Calculated properties

HISS gives FeCo3Pt2Ni2 in P-4m2 (P = 4 GPa) a D(E) averaged from about 0.2 eV below to about 0.2 eV above EF of 0.233 states/eV per atom, a DOS spin polarization near EF of -26.88 % and a maximum local spin moment of 3.518 Bohr magnetons.

r²SCAN+D3(BJ) predicts that GeH3Cl in Cmc21 has a formation enthalpy of -0.2 eV atom⁻¹.

DFT-r2SCAN gives Cd6ZnS2Se5 in R3m (-2.4% biaxial strain parallel to (0001)) a length of lattice vector a of 4.133 Å, a lattice parameter c of 74.50 Å, a mass density of 5.418 g/cm³, an average nearest-neighbor distance ⟨dNN⟩ of 2.547 Å, a smallest first-neighbour distance of selenium of 2.439 Å and a longest center-to-vertex distance in the Se coordination polyhedron of 2.643 Å.

DFT-PBEsol predicts that Mg2ScMoO6 in C2/m has a D(E) averaged from about 0.2 eV below to about 0.2 eV above EF of 0.292 states/eV per atom.